| compound | space group | case | functional | remark | result |
|---|---|---|---|---|---|
| amorphous Ni$_{60}$Al$_{15}$N$_{25}$ (a-Ni$_{60}$Al$_{15}$N$_{25}$) | - | melt-quenched, ferromagnetic initial moments | GGA-PBEsol | some light atoms bonded to each other; a learned potential made the glass | estimated proportion of the projected density of states (PDOS) at E$_{F}$ due to Ni 89 %; estimated proportion of the projected density of states (PDOS) at E$_{F}$ due to Al 1 %; estimated proportion of the projected density of states (PDOS) at E$_{F}$ due to N 10 % |
| polar orthorhombic ZrO$_{2}$ (space group 29) with cation-site Sr at 6.25% and compensating O vacancies on 3.12% of the O sublattice | - | (111) layer, -2% biaxial strain, one quasi-random Zr$_{30}$Sr$_{2}$O$_{62}$ structure, lowest polarization-inversion path found with no constraint on the path, 32 formula units | r²SCAN | not checked against measurements; the path passes a structure below both polar states | energy barrier for polarization reversal 21.4 meV per formula unit |
| titanium silicon carbide (Ti$_{3}$SiC$_{2}$) | P6$_{3}$/mmc, #194 | vacancy-mediated migration of rhodium, on the Si sublattice, in a pair with one Si vacancy | RPBE on r2SCAN geometries | the same calculation in r2SCAN missed its lab check; a lower path may be missing | Q at fixed vacancy concentration 0.76 eV |
| reaction Ir(CH2CHCHCH2)Cp(g) + 1/2 CH3CH(CH3)OH(g) → Ir(s) + CpH(g) + CH2CHCHCH2(g) + 1/2 CH3C(CH3)O(g) | - | - | optB88-vdW//rev-vdW-DF2 | this method missed its lab check, putting depositions too far uphill | ΔE$_{el}$ for the reaction -0.38 eV; reaction free energy at 200 °C with each gas at 1 bar -1.40 eV; reaction free energy at 300 °C with each gas at 1 bar -1.60 eV; reaction free energy at 400 °C with each gas at 1 bar -1.79 eV |
| SiHCl$_{2}$ adsorbed on the Si-terminated NbSi$_{2}$(10-12) surface pre-covered by 16.3 F nm⁻² | - | lateral cell area: 1.53 nm² | r2SCAN+rVV10//rev-vdW-DF2 | the same calculation in rev-vdW-DF2 missed its lab check on clean surfaces; the surface itself rearranges; the layer rearranges into a higher form than its reference, and a lower one may exist; an adsorbed state may be short-lived; the layer has a lower arrangement that the search missed; may include a further rebuilding of the surface | formation energy taking HCl(g), SiH$_{4}$(g) and H$_{2}$(g) as reference states -0.68 eV; weakening of adsorption relative to the clean surface (positive if weaker) 1.90 eV |
| zirconium carbide (ZrC) | Fm-3m, #225 | tantalum at the zirconium position ($\mathrm{Ta_{Zr}}$) | RPBE on r2SCAN geometries | not checked against measurements | Ta impurity formation energy, referenced to bulk Ta and bulk Zr 0.17 eV |
| ferroelectric orthorhombic hafnia | - | hydrogen–titanium defect pair ($\mathrm{H_{i}}$–$\mathrm{Ti_{Hf}}$), charge +2, spin 1/2, about C1 symmetry, nucleus: H with 1 O at 0.97 Å, 1 Ti at 2.33 Å and 1 Hf at 2.48 Å, part of the defect, 3.38 Å from the atom with the most spin | HSE06 | the electron may be partly the host's own | smallest-magnitude principal value of the ¹H hyperfine tensor -1.25 MHz; middle principal ¹H HFC value by magnitude -2.39 MHz; largest-magnitude eigenvalue of A(¹H) 3.25 MHz |
| Ta(CH$_{3}$)(NH)Cl* → Ta(CH$_{3}$)(NH)* + Cl* on the N-terminated ε-TaN(10-11) surface | - | - | harmonic transition-state theory on RPBE//rev-vdW-DF2 | an earlier saddle may be higher | log10(k$_{1}$/s⁻¹), forward step, T = 200 °C 2.6; log10(k$_{1}$/s⁻¹), forward step, T = 300 °C 4.5; log10(k$_{1}$/s⁻¹), forward step, T = 400 °C 5.8; log10 of the reverse rate constant in s⁻¹ at 300 °C, per site at unit coverages 5.0 |
| β-phase Si$_{3}$N$_{4}$(0001) at coverages of 6.0 NH$_{2}$ nm⁻² and 6.0 NH nm⁻² | - | reaction N-H* + N-Zr(NMe2)3* → (N)2Zr(NMe2)2* + HNMe2 (later ligand exchange; following N-H* + Zr(NMe2)4 → N-Zr(NMe2)3* + HNMe2; the grafted Zr is bonded to one NH and one NH2 of the surface), lateral cell size 1.50 nm² | HSE06-D3(BJ)//r2SCAN+rVV10 | not checked against measurements | reaction energy to the separated products, at the best site found 0.34 eV |
| cubic diamond (carbon) | - | substitutional chlorine dopant ($\mathrm{Cl_{C}}$), net magnetization 2 μB (q = -1), 1 μB (q = -2) | HSE06 | - | ΔQ (-1/-2) 0.53 amu^½ Å; maximum atomic displacement between charge states -1 and -2 0.07 Å |
| gallium nitride (GaN) | - | zinc–indium defect pair ($\mathrm{Zn_{Ga}}$–$\mathrm{In_{Ga}}$), charge 0, spin 1/2, about Cs symmetry, nucleus: Ga with 4 N at 1.91 to 1.95 Å, 3.8 Å from the atom with the most spin, mean of 2 alike | DD-PBE0 on HSE06 geometries | - | ⁶⁹Ga nuclear quadrupole coupling eQV_zz/h -7.62 MHz; Voronoi spin population of the atom -0.002 electrons |
| La/V co-substituted Pca2₁ HfO$_{2}$ (La on 6.25% of cation sites, V on 6.25% of cation sites) | - | at zero stress, single quasirandom Hf$_{28}$La$_{2}$V$_{2}$O$_{64}$ supercell without domain walls, tensor axes: 1 long axis, 3 along P (P = 0 in fluorite) | GGA-PBEsol | not checked against measurements; uncertain, as one strain is very soft | d31 -4.7 pm/V; d32 -1.7 pm/V; d15 4.9 pm/V; d24 12.5 pm/V |
| zinc-blende InP | F-43m | Cd on In's site, charge -1, atom: P with 3 In at 2.53 Å and 1 Cd at 2.55 Å, 2.5 Å from the defect | r2SCAN ΔSCF | such values missed their lab check, which had only other elements; one k-point can split like atoms by about 0.3 eV | P 2p core-level shift relative to the perfect crystal -0.50 eV; initial-state contribution to the P 2p core-level shift relative to the perfect crystal -0.52 eV; screening contribution to the P 2p binding-energy shift with respect to the pristine crystal 0.02 eV |
| amorphous In-Zn mixed oxide with a molar In-to-Zn ratio of 1:3 | - | O atom (bonded to 2 In and 2 Zn; 3.33 Å from the defect) at interstitial H (charge +1; as a hydroxyl; nearest metals Zn at 2.3 Å, Zn at 2.5 Å, Zn at 2.5 Å, Zn at 2.5 Å and In at 2.6 Å) | HSE06 on r2SCAN geometries | such values missed their lab check; a learned potential made the glass | C_Q(¹⁷O) 1.22 MHz |
| gas-phase dissociation HfCl4(NCMe) → HfCl4 + MeCN | - | NCMe: acetonitrile | CCSD(T)//ωB97X-D3(BJ) | not checked against measurements | bond dissociation energy at 0 K 0.74 eV |
| NaCl-type Al$_{0.75}$Sc$_{0.25}$N with 4.17% Ca and 4.17% Hf substitution on the cation sublattice | - | zero external stress, random alloy modelled by one Al$_{32}$Sc$_{12}$Hf$_{2}$Ca$_{2}$N$_{48}$ SQS | r2SCAN+rVV10 | this method missed its lab check | energy relative to the wurtzite-type (B4) structure 141.7 meV per formula unit |